Simulation summary

| formula | symmetry | system | method | remark | sum of C atomic spin populations [electrons] | sum of Fe atomic spin populations [electrons] | sum of Si atomic spin populations [electrons] |
|---|---|---|---|---|---|---|---|
| 4H-silicon carbide | P6_3mc, hexagonal | Fe atom occupying a Si lattice site, 4H polytype, charge state -2, S = 2, hexagonal Si site, approximately Cs symmetry | DFT-HSE06 | sensitive to the k-mesh | 0.30 | 3.48 | 0.22 |